DFT results

the reaction Me-amd* + HCOOH* → HMe-amd* + HCOO* on Rh(111), HMe-amd: N,N'-dimethylacetamidine, Me-amd: N,N'-dimethylacetamidinate by RPBE//rev-vdW-DF2 => E_act vs. separately adsorbed reactants 0.53 eV
amorphous HfO2 with 6.7 OH/nm², reaction [C4H4N]* + HfCl4 → Cl* + [C4H4N]HfCl3 at a full inhibitor layer of pyrrole (bound by pyrrole + OH* → C4H4N* + H2O; 3.3 per nm²), less one molecule per cell,, 1.19 nm² surface unit cell by r2SCAN+rVV10 (remark: not checked against measurements; from a constrained structure, not a true saddle; one patch of a glass that a learned potential made; the products lie above the transition state) => ETS − E(separated reactants) -0.93 eV
rock-salt MgO with 1 Be for Mg in 16 formula units, (001) film at -2% biaxial strain, space group Cm by r2SCAN+rVV10 (remark: not checked against measurements) => ECoN(Be) 3, maximum displacement d_max of Be from its ideal site 0.49 Å, maximum displacement d_max of O from its ideal site 0.14 Å
Pbcn Hf0.5Zr0.5O2 (010) slab in vacuum (2 cation layers), pristine surface, alternating planes of hafnium and zirconium, indexed using lattice parameters 4.9, 5.7 and 5.2 Å by r2SCAN on r2SCAN+rVV10 geometries (remark: not checked against measurements; it may have no barrier to the lower form; only metastable) => γ_surf (mean of both faces) 2.52 J/m2, relative energy ΔE referenced to monoclinic P21/c bulk 2132.9 meV per cation, magnitude of the vacuum-level step across the film 0.28 eV
aqueous etch step in which HF plus H3O⁺ breaks the Si-O bond of Si(OH)2F-OH, 3 additional explicit water molecules, 1 M preassociated etchant, associative pathway by ωB97M-V/SMD//B3LYP-D4 (remark: this method missed its lab check) => ΔGRC relative to isolated reactants (T = 25 °C) 20.7 kJ/mol, free energy of TS1 (Si–F formation with H transfer) relative to the isolated reactants at 25 °C 46.1 kJ/mol, free-energy difference at 25 °C (first intermediate, an adduct, minus separated reactants) 27.5 kJ/mol, G_rel of intermediate 2 (adduct, 25 °C, reference: reactants at infinite separation) 10.2 kJ/mol, G_rel of the 3rd TS (Si-O bond-breaking step, T = 25 °C, zero at isolated reactants) 19.7 kJ/mol, ΔG(separated reactants → product complex) at 25 °C 1.0 kJ/mol
clean Cu(111), reaction [C4H9S]* + Ta(NMe2)5 → NMe2* + [C4H9S]Ta(NMe2)4 (Ta(NMe2)5 = pentakis(dimethylamido)tantalum) at a full inhibitor layer of butanethiol (bound by BuSH → C4H9S* + ½ H2; 6.1 per nm²), less one molecule per cell,, 1.48 nm² surface unit cell by r2SCAN+rVV10 (remark: not checked against measurements; a surface atom is drawn up, over an unknown barrier; an inhibitor lifts off the surface, over an unknown barrier; includes a rearrangement of the surface; the top may be a constrained point on the way into the layer) => ETS − E(separated reactants) 2.55 eV
amorphous InGaZnO_x (In/Ga/Zn molar ratio 5/1/3), In atom (neighbours O at 2.09, 2.09, 2.12, 2.17 and 2.18 Å; nearest metal Zn at 3.21 Å), pristine structure from quench run 1 by r2SCAN ΔSCF (remark: not checked against measurements; a learned potential made the glass) => ΔBE(In 3d) relative to the In mean in the defect-free film 0.10 eV
SmScO3 (hexagonal, 4H polytype), cell relaxed at zero pressure by DFT-PBEsol (remark: not checked against measurements; the 4H hexagonal cell's phonons weren't tested) => energy difference ΔE relative to the perovskite structure 555.8 meV per formula unit
the reaction BH3* → BH2* + H* on Mo(110) precovered with 10.7 F per nm², 1.12 nm² cell by harmonic transition-state theory on rev-vdW-DF2 (remark: this method missed its lab check on clean surfaces' barriers; the layer has a lower arrangement that the search missed; the layer rearranges into a higher form than its reference, and a lower one may exist; any barrier to entering the layer is left out) => base-10 logarithm of the reaction probability per incident gas molecule at 300 °C, if not blocked by the layer 0.0
amorphous InGaZnO4 (cooled at 3 K/ps), 13 non-hydroxyl O atoms (those within 4 Å of the defect) at interstitial H (charge +1; as a hydroxyl; nearest metals Zn at 2.3 Å, Ga at 2.4 Å, Zn at 2.4 Å, In at 2.6 Å and Zn at 2.7 Å) by DFT-r2SCAN (remark: not checked against measurements; a learned potential made the glass; without the cell's charged background, about 0.2 eV higher per unit of positive charge) => average initial-state O 1s core-level binding energy shift relative to the same atoms in the defect-free structure 0.11 eV
sellaite (magnesium fluoride), F-site As (As(F)) by DFT-r2SCAN (remark: this charge state isn't settled) => shortest As–F separation, defect charge +4 1.83 Å, distance of the As atom from the lattice site, charge +4 1.32 Å, shortest As–F separation, defect charge +3 1.80 Å, distance of the As atom from the lattice site, charge +3 1.46 Å, shortest As–F separation, defect charge +2 1.89 Å, distance of the As atom from the lattice site, charge +2 1.15 Å
gaseous WOCl4(OMe2)⁻, doublet, anion of: tetrachloro(dimethyl ether)oxotungsten by ωB97X-D3(BJ) => Hirshfeld spin population on each Cl atom 0.06, Hirshfeld spin population on the dimethyl ether ligand 0.01
amorphous InGaZnO_x (In/Ga/Zn molar ratio 2/1/2), hydroxyl's O at interstitial H (charge -1; with two electrons trapped on metals) by HSE06 on r2SCAN geometries (remark: such values missed their lab check; a learned potential made the glass; most sites may ionize in a larger cell; some sites aren't minima in HSE06; most sites include a lasting rearrangement of the glass; most sites are probably less stable than at charge +1) => 3-site mean of the magnitude of C_Q = eQV_zz/h for O-17 bound to 1 In and 2 Zn 5.61 MHz
single gas-phase pair of neutral Mn and Ta atoms, lowest-energy state found, separate α and β spatial orbitals by scalar-relativistic r2SCAN => ⟨S**2⟩ at r = 0.7 Å 2.00, ⟨S**2⟩ at r = 0.8 Å 0.00, ⟨S**2⟩ at r = 0.9 Å 0.00, ⟨S**2⟩ at r = 1 Å 0.00, ⟨S**2⟩ at r = 1.1 Å 0.17, ⟨S**2⟩ at r = 1.2 Å 0.22
h-boron nitride (space group P63/mmc, no. 194), B-site Ru (Ru(B)) by DD-RSH-CAM => shortest Ru–N separation, defect charge -1 1.97 Å, distance of the Ru atom from the lattice site, charge -1 1.30 Å, shortest Ru–N separation, defect charge -2 1.98 Å, distance of the Ru atom from the lattice site, charge -2 1.06 Å, shortest Ru–N separation, defect charge -3 2.02 Å, distance of the Ru atom from the lattice site, charge -3 0.99 Å
methylated a-SiO2 (SiOCH model) with 2.8 Si-CH3 and 1.4 OH per nm², reaction BuSH → SBu* + H* (by S-H scission, opening one of the surface's Si-O bonds; BuSH = butanethiol), 1.45 nm² periodic slab, gas held at 10 Pa by transition-state theory on optB88-vdW//r2SCAN+rVV10 (remark: r2SCAN+rVV10 missed its lab check on sticking probabilities; one patch of a glass that a learned potential made; the slab may have a lower form) => kB T² d ln k/dT for the reaction from the adsorbed state at 250 °C 1.42 eV, log10[k(250 °C)/s⁻¹] for the adsorbed precursor state reacting -2.1, log10 kr (reverse reaction, kr in s⁻¹) at 250 °C 4.5, log10 of the forward rate per site in s⁻¹ at 250 °C, ignoring the reverse reaction -6.4
beta-silicon nitride (space group P63/m, no. 176), H interstitial (H(i)), net charge +1 e by DFT-HSE06 => distance from H to each of its 4th through 6th closest Si neighbors 2.45 Å, radial spring constant between hydrogen and the 4th to 6th closest silicon atoms 2.2 eV/Å², d(H–N) for the 3rd–5th nearest N atoms 2.45 Å, H–N bond-stretching force constant k (3rd–5th closest N atoms) -0.3 eV/Å²
H/4H-SiC(0001) at a coverage of one H on every surface Si site, etch step (*C)3SiH + Br(g) → (*C)3Si• + HBr(g) (Br• taking H), 0.98 nm² supercell by r2SCAN+rVV10 (remark: not checked against measurements; on the hexagonally stacked one of this polytype's two terraces; without the halogen atom's spin-orbit coupling) => pre-reaction adsorption energy (negative = favorable) -0.58 eV, overall reaction energy (isolated reactants to isolated products) -0.07 eV
molybdenite (molybdenum(IV) sulfide) (space group P63/mmc, no. 194), Mo-site Sb (Sb(Mo)) by DFT-HSE06 (remark: this method missed its lab check) => acceptor level (0/−) above Ev 0.22 eV, acceptor level (0/−) below Ec 1.23 eV
N⁺ + B⁻ ion-pair channel in gas-phase electron–BN collisions, parent molecule: boron mononitride by CCSD(T)//ωB97X-D3(BJ) (remark: not checked against measurements) => 0 K thermochemical limit for the reaction 18.57 eV
amorphous Ga-Zn oxide (Ga:Zn = 1:5), Zn atom (bonded to 4 O; 3.55 Å from the defect) at an O vacancy (charge 0; the missing O was bonded to 1 Ga and 3 Zn; nearest metals Zn at 1.3 Å, Zn at 1.6 Å, Zn at 1.8 Å, Ga at 2.3 Å and Zn at 3.3 Å) by LAK on r2SCAN geometries (remark: such values missed their lab check; a learned potential made the glass) => C_Q (e²qQ/h) of ⁶⁷Zn 19.1 MHz
elementary step cyclo[C(CH2CH3)(SiCl2)CHCHCHCH]* → cyclo[C(CH2CH3)(SiCl)CHCHCHCH]* + Cl* on the Ni/Si-terminated NiSi(111) surface by harmonic transition-state theory on optB88-vdW//rev-vdW-DF2 (remark: the same calculation in rev-vdW-DF2 missed its lab check on barriers; the saddle has no imaginary mode on a rigid slab; the barrier may be too low, as DFT didn't follow the whole path) => decadic logarithm of the forward rate coefficient in s⁻¹ at 200 °C 10.7, decadic logarithm of the forward rate coefficient in s⁻¹ at 300 °C 11.0, decadic logarithm of the forward rate coefficient in s⁻¹ at 400 °C 11.2
GaN (gallium(III) nitride) (space group P63mc, no. 186), N-site S at a c-type TSD, b = [0001], line direction [0001], lowest-energy core found, one defect every 10.4 Å along the line by HSE06 on r2SCAN geometries (remark: the same calculation in r2SCAN missed its lab check in Si) => segregation energy to the dislocation with EF at VBM + 1.36 eV, sign chosen so that positive means attraction 1.84 eV, segregation energy to the dislocation with EF at VBM + 3.07 eV, sign chosen so that positive means attraction 2.39 eV
SiH2I2 adsorbed on Si-terminated PtSi(011) (axes b < a < c) precovered with 6.3 Cl per nm², 1.58 nm² surface supercell by rev-vdW-DF2 (remark: the surface itself rearranges) => d(I–Si) in the adsorbate 2.46 Å, d(Si–H) in the adsorbate 1.49 Å